First-principles data

[r2SCAN+rVV10] clean InN(000-1)-2×2 with In adatoms, reaction H2(g) → H* + H* (dissociative adsorption; H goes to the N rest atom and H to the In adatom) at an adatom and the nearest rest atom (bare In and bare N), 1.30 nm² cell: H-N distance at the transition state (a bond that the reaction forms) = 1.54 Å, H-In distance at the transition state (a bond that the reaction forms) = 2.37 Å, H-H distance at the transition state (a bond that the reaction breaks) = 0.90 Å, lower bound on the transition state's imaginary frequency = 677 cm-1
[r2SCAN+rVV10] low-cristobalite SiO2(101) with 4.9 single silanol groups per square nanometre, reaction O-H* + Fe(iPr-amd)2 → O-Fe(iPr-amd)* + HiPr-amd (first ligand exchange; iPr-amd = N,N'-diisopropylacetamidinato), cell cross-section 1.63 nm² parallel to the surface: H-N distance at the transition state (a bond that the reaction forms) = 1.65 Å, Fe-O distance at the transition state (a bond that the reaction forms) = 2.61 Å, O-H distance at the transition state (a bond that the reaction breaks) = 1.01 Å, Fe-N distance at the transition state (a bond that the reaction breaks, shorter of two) = 2.00 Å, Fe-N distance at the transition state (a bond that the reaction breaks, longer of two) = 2.37 Å, lower bound on the transition state's imaginary frequency = 102 cm-1